Calculated properties

interstitial O near the a-La2O3/a-SiO2 interface, 1.8 Å into the amorphous La2O3 from interface 1, bonded to 4 La at charge +2, bonded to 4 La at charge -2
functional: HISS
remark: one site in one model; includes a wider rearrangement of the stack; the defect moves or rebonds away from this site; not converged with the cell's size; the same calculation in HSE06 missed its lab check
defect level (0/-2) above E_V of a-La2O3: 2.27 eV